| crystal | symmetry | system | theory | remark | result |
|---|---|---|---|---|---|
| α-quartz silicon(IV) oxide | - | (Al<sub>Si</sub>–F<sub>O</sub>) defect complex | r2SCAN | - | lowest energy found at a separation of 3.53 Å relative to the nearest-neighbor pair (charge state 0) 1.16 eV; lowest energy found at a separation of 3.62 Å relative to the nearest-neighbor pair (charge state 0) 1.41 eV |
| gallium monoarsenide | - | (C<sub>As</sub>–S<sub>As</sub>) defect complex | r2SCAN | - | lowest energy found at a separation of 5.67 Å relative to the nearest-neighbor pair (charge state 0) 0.07 eV |
| α-Al2O3 | R-3c | La on Al's site next to Ti on Al's site | r2SCAN | - | lowest energy found at a separation of 3.85 Å relative to the nearest-neighbor pair (charge state +1) 0.50 eV |
| baddeleyite-type hafnium(IV) oxide | - | (Sc<sub>Hf</sub>–W<sub>Hf</sub>) defect complex | r2SCAN | - | lowest energy found at a separation of 4.54 Å relative to the nearest-neighbor pair (charge state +1) 0.24 eV |
| disilicon dinitride oxide | #36 | (Al<sub>Si</sub>–O<sub>N</sub>) defect complex | r2SCAN | - | lowest energy found at a separation of 3.21 Å relative to the nearest-neighbor pair (charge state 0) 0.81 eV; lowest energy found at a separation of 3.23 Å relative to the nearest-neighbor pair (charge state 0) 0.82 eV; lowest energy found at a separation of 3.47 Å relative to the nearest-neighbor pair (charge state 0) 0.82 eV; lowest energy found at a separation of 3.89 Å relative to the nearest-neighbor pair (charge state 0) 0.90 eV; lowest energy found at a separation of 3.9 Å relative to the nearest-neighbor pair (charge state 0) 0.89 eV |
| wurtzite ZnO | P63mc | Li on Zn's site next to S on O's site | r2SCAN | - | lowest energy found at a separation of 3.23 Å relative to the nearest-neighbor pair (charge state -1) 0.02 eV; lowest energy found at a separation of 3.79 Å relative to the nearest-neighbor pair (charge state -1) 0.00 eV; lowest energy found at a separation of 4.57 Å relative to the nearest-neighbor pair (charge state -1) -0.02 eV |
| aluminium nitride | - | (Hf<sub>Al</sub>–O<sub>N</sub>) defect complex | r2SCAN | - | lowest energy found at a separation of 3.08 Å relative to the nearest-neighbor pair (charge state +2) 0.08 eV; lowest energy found at a separation of 3.64 Å relative to the nearest-neighbor pair (charge state +2) -0.16 eV; lowest energy found at a separation of 4.37 Å relative to the nearest-neighbor pair (charge state +2) -0.24 eV |
| 2H-moly disulfide | - | (F<sub>S</sub>–V<sub>S</sub>) defect complex | r2SCAN | F_S–v_S(+1) has its parts in two layers | lowest energy found at a separation of 4.44 Å relative to the nearest-neighbor pair (charge state +1) 0.08 eV; lowest energy found at a separation of 4.77 Å relative to the nearest-neighbor pair (charge state +1) 0.02 eV |
| wurtzite GaN | P63mc | Ge on Ga's site next to Mg on Ga's site | r2SCAN | - | lowest energy found at a separation of 4.5 Å relative to the nearest-neighbor pair (charge state 0) 0.17 eV |
| rutile germanium(IV) oxide | #136 | (Al<sub>Ge</sub>–As<sub>Ge</sub>) defect complex | r2SCAN | - | lowest energy found at a separation of 4.41 Å relative to the nearest-neighbor pair (charge state 0) 0.22 eV |
| germanium | - | (In<sub>Ge</sub>–N<sub>Ge</sub>) defect complex | r2SCAN | - | lowest energy found at a separation of 4.01 Å relative to the nearest-neighbor pair (charge state 0) 0.96 eV; lowest energy found at a separation of 4.71 Å relative to the nearest-neighbor pair (charge state 0) 1.20 eV; lowest energy found at a separation of 5.68 Å relative to the nearest-neighbor pair (charge state 0) 1.15 eV |
| bixbyite diindium trioxide | - | (F<sub>O</sub>–Zn<sub>In</sub>) defect complex | r2SCAN | - | lowest energy found at a separation of 3.83 Å relative to the nearest-neighbor pair (charge state 0) 0.39 eV; lowest energy found at a separation of 4.03 Å relative to the nearest-neighbor pair (charge state 0) 0.44 eV; lowest energy found at a separation of 4.28 Å relative to the nearest-neighbor pair (charge state 0) 0.44 eV; lowest energy found at a separation of 4.3 Å relative to the nearest-neighbor pair (charge state 0) 0.43 eV; lowest energy found at a separation of 4.31 Å relative to the nearest-neighbor pair (charge state 0) 0.41 eV; lowest energy found at a separation of 4.34 Å relative to the nearest-neighbor pair (charge state 0) 0.39 eV |
| diamond cubic Si | Fd-3m | Sb on Si's site next to Sn on Si's site | r2SCAN | - | lowest energy found at a separation of 3.85 Å relative to the nearest-neighbor pair (charge state +1) 0.05 eV; lowest energy found at a separation of 4.52 Å relative to the nearest-neighbor pair (charge state +1) 0.01 eV; lowest energy found at a separation of 5.45 Å relative to the nearest-neighbor pair (charge state +1) 0.02 eV |
| cubic yttrium sesquioxide | #206 | (F<sub>O</sub>–Ge<sub>Y</sub>) defect complex | r2SCAN | - | lowest energy found at a separation of 4.97 Å relative to the nearest-neighbor pair (charge state +2) 0.56 eV; lowest energy found at a separation of 5.23 Å relative to the nearest-neighbor pair (charge state +2) 0.36 eV |
| cubic BAs | F-43m | As on B's site next to Be on B's site | r2SCAN | - | lowest energy found at a separation of 4.78 Å relative to the nearest-neighbor pair (charge state +1) 0.25 eV |
| zinc-blende InP | F-43m | Be on In's site next to Mg on In's site | r2SCAN | - | lowest energy found at a separation of 5.91 Å relative to the nearest-neighbor pair (charge state -2) -0.08 eV |
| monoclinic zirconium(IV) oxide | - | (Nb<sub>Zr</sub>–V<sub>O</sub>) defect complex | r2SCAN | - | lowest energy found at a separation of 4.91 Å relative to the nearest-neighbor pair (charge state +3) -0.03 eV; lowest energy found at a separation of 5.02 Å relative to the nearest-neighbor pair (charge state +3) -0.03 eV |
| beta-gallium sesquioxide | #12 | (N<sub>O</sub>–Ti<sub>Ga</sub>) defect complex | r2SCAN | - | lowest energy found at a separation of 3.41 Å relative to the nearest-neighbor pair (charge state 0) 0.59 eV; lowest energy found at a separation of 3.48 Å relative to the nearest-neighbor pair (charge state 0) 0.72 eV; lowest energy found at a separation of 3.61 Å relative to the nearest-neighbor pair (charge state 0) 0.59 eV; lowest energy found at a separation of 4.5 Å relative to the nearest-neighbor pair (charge state 0) 0.71 eV |
| 4H-carborundum | #186 | (Be<sub>Si</sub>–F<sub>C</sub>) defect complex | r2SCAN | - | lowest energy found at a separation of 3.61 Å relative to the nearest-neighbor pair (charge state +1) 2.02 eV |
| 2H-tungsten(IV) sulfide | - | (N<sub>S</sub>–V<sub>W</sub>) defect complex | r2SCAN | - | lowest energy found at a separation of 3.96 Å relative to the nearest-neighbor pair (charge state -1) -0.45 eV; lowest energy found at a separation of 5.06 Å relative to the nearest-neighbor pair (charge state -1) -0.76 eV |
| zincblende zinc monosulfide | #216 | (Na<sub>Zn</sub>–Na<sub>Zn</sub>) defect complex | r2SCAN | - | lowest energy found at a separation of 5.39 Å relative to the nearest-neighbor pair (charge state -2) -0.22 eV |
| CuAu-I ordered InGaAs<sub>2</sub> | #115 | (Te<sub>As</sub>–Zn<sub>Ga</sub>) defect complex, an ordered alloy | r2SCAN | - | lowest energy found at a separation of 4.84 Å relative to the nearest-neighbor pair (charge state 0) 0.19 eV; lowest energy found at a separation of 5.01 Å relative to the nearest-neighbor pair (charge state 0) 0.19 eV |
| rutile tin(IV) oxide | #136 | (Ga<sub>Sn</sub>–V<sub>O</sub>) defect complex | r2SCAN | - | lowest energy found at a separation of 3.61 Å relative to the nearest-neighbor pair (charge state +1) 0.80 eV; lowest energy found at a separation of 3.81 Å relative to the nearest-neighbor pair (charge state +1) 0.90 eV; lowest energy found at a separation of 4.26 Å relative to the nearest-neighbor pair (charge state +1) 0.82 eV; lowest energy found at a separation of 4.67 Å relative to the nearest-neighbor pair (charge state +1) 0.73 eV; lowest energy found at a separation of 4.83 Å relative to the nearest-neighbor pair (charge state +1) 0.82 eV |
| hafnon (hafnium(IV) silicate) | - | (B<sub>Si</sub>–Y<sub>Hf</sub>) defect complex | r2SCAN | - | lowest energy found at a separation of 4.65 Å relative to the nearest-neighbor pair (charge state -2) 0.00 eV |